Calculated properties

gas-phase abstraction Ni(Me-amd)2 + CH3 → Ni(CH3NC(CH2)NCH3)(Me-amd) + CH4, Me-amd: N,N'-dimethylacetamidinate by ωB97X-D3(BJ) -> partial atomic charge (Hirshfeld) on Ni in product 1 0.21 e, new C–H bond length in the second product 1.10 Å, Mayer bond index for the C-H bond formed in the second product 1.00, Hirshfeld partial charge q(C) in the second product -0.17 e